WCs2S4 (space group P21/m) | r2SCAN+rVV10 | main component Vzz of the EFG tensor at W: -2.38 ×10²¹ V/m² | EFG asymmetry parameter η at the W site: 0.01
Co4ZnCu3O12 (space group Im-3) | r2SCAN+U | main component Vzz of the EFG tensor at O: -11.4 ×10²¹ V/m² | EFG asymmetry parameter η at the O site: 0.11 | magnitude of the O quadrupole coupling constant: 7.07 MHz | highest nuclear quadrupole resonance frequency of oxygen: 2.12 MHz
BiSn2Mg4 (space group P21/m) | r²SCAN | main component Vzz of the EFG tensor at Bi: 60.7 ×10²¹ V/m² | EFG asymmetry parameter η at the Bi site: 0.17 | magnitude of the Bi quadrupole coupling constant: 619 MHz | highest nuclear quadrupole resonance frequency of bismuth: 103 MHz
GaRhYLa (space group Amm2) | r²SCAN | main component Vzz of the EFG tensor at La: 17.5 ×10²¹ V/m² | EFG asymmetry parameter η at the La site: 0.28 | magnitude of the La quadrupole coupling constant: 87.3 MHz | highest nuclear quadrupole resonance frequency of lanthanum: 18.6 MHz | main component Vzz of the EFG tensor at Y: -3.85 ×10²¹ V/m² | EFG asymmetry parameter η at the Y site: 0.56
NbNaF6 (space group R-3) | r²SCAN | main component Vzz of the EFG tensor at Na: -0.061 ×10²¹ V/m² | EFG asymmetry parameter η at the Na site: 0.00 | magnitude of the Na quadrupole coupling constant: 0.154 MHz | highest nuclear quadrupole resonance frequency of sodium: 0.077 MHz | main component Vzz of the EFG tensor at Nb: -0.137 ×10²¹ V/m² | EFG asymmetry parameter η at the Nb site: 0.00
HfZrGe4 (space group Amm2) | r²SCAN | main component Vzz of the EFG tensor at Hf: -2.97 ×10²¹ V/m² | EFG asymmetry parameter η at the Hf site: 0.04 | magnitude of the Hf quadrupole coupling constant: 242 MHz | highest nuclear quadrupole resonance frequency of hafnium: 51.9 MHz | main component Vzz of the EFG tensor at Zr: -1.78 ×10²¹ V/m² | EFG asymmetry parameter η at the Zr site: 0.65
CdV2O10P2 (space group Fdd2) | r2SCAN+U | main component Vzz of the EFG tensor at P: 1.26 ×10²¹ V/m² | EFG asymmetry parameter η at the P site: 0.60
Rh6LaP4 (space group P-6m2) | r²SCAN | main component Vzz of the EFG tensor at La: -4.59 ×10²¹ V/m² | EFG asymmetry parameter η at the La site: 0.00 | magnitude of the La quadrupole coupling constant: 22.8 MHz | highest nuclear quadrupole resonance frequency of lanthanum: 4.90 MHz
Ti4WCo3 (space group P4/mmm) | r²SCAN | main component Vzz of the EFG tensor at W: 19.8 ×10²¹ V/m² | EFG asymmetry parameter η at the W site: 0.00
Al3Zn5Y2 (space group P-4m2) | r²SCAN | main component Vzz of the EFG tensor at Y: 4.17 ×10²¹ V/m² | EFG asymmetry parameter η at the Y site: 0.06
La5BaTe8 (space group I-4) | r2SCAN+rVV10 | main component Vzz of the EFG tensor at Ba: 2.86 ×10²¹ V/m² | EFG asymmetry parameter η at the Ba site: 0.00 | magnitude of the Ba quadrupole coupling constant: 16.3 MHz | highest nuclear quadrupole resonance frequency of barium: 8.15 MHz
Al2AuMgLa (space group Imm2) | r²SCAN | main component Vzz of the EFG tensor at La: 9.09 ×10²¹ V/m² | EFG asymmetry parameter η at the La site: 0.14 | magnitude of the La quadrupole coupling constant: 45.3 MHz | highest nuclear quadrupole resonance frequency of lanthanum: 9.68 MHz | main component Vzz of the EFG tensor at Mg: 0.95 ×10²¹ V/m² | EFG asymmetry parameter η at the Mg site: 0.80
NiMgB4 (space group Cmmm) | r²SCAN | main component Vzz of the EFG tensor at Mg: -0.07 ×10²¹ V/m² | EFG asymmetry parameter η at the Mg site: 0.53 | magnitude of the Mg quadrupole coupling constant: 0.322 MHz | highest nuclear quadrupole resonance frequency of magnesium: 0.092 MHz | main component Vzz of the EFG tensor at Ni: 4.80 ×10²¹ V/m² | EFG asymmetry parameter η at the Ni site: 0.34
Cu2MgMnS4 (space group I-42m) | r²SCAN | main component Vzz of the EFG tensor at Cu: -0.01 ×10²¹ V/m² | main component Vzz of the EFG tensor at Mg: 0.15 ×10²¹ V/m² | EFG asymmetry parameter η at the Mg site: 0.00 | magnitude of the Mg quadrupole coupling constant: 0.709 MHz | highest nuclear quadrupole resonance frequency of magnesium: 0.213 MHz | main component Vzz of the EFG tensor at Mn: -1.40 ×10²¹ V/m²
BaCdSbI (space group R-3m) | r2SCAN+rVV10 | main component Vzz of the EFG tensor at Ba: 0.35 ×10²¹ V/m² | EFG asymmetry parameter η at the Ba site: 0.00 | magnitude of the Ba quadrupole coupling constant: 1.99 MHz | highest nuclear quadrupole resonance frequency of barium: 0.993 MHz | main component Vzz of the EFG tensor at Cd: 0.56 ×10²¹ V/m² | EFG asymmetry parameter η at the Cd site: 0.00
KSc(C2O4)2·2H2O (space group P6222) | r2SCAN+rVV10 | main component Vzz of the EFG tensor at K: -0.39 ×10²¹ V/m² | EFG asymmetry parameter η at the K site: 0.03 | magnitude of the K quadrupole coupling constant: 0.572 MHz | highest nuclear quadrupole resonance frequency of potassium: 0.286 MHz | main component Vzz of the EFG tensor at Sc: -2.99 ×10²¹ V/m² | EFG asymmetry parameter η at the Sc site: 0.15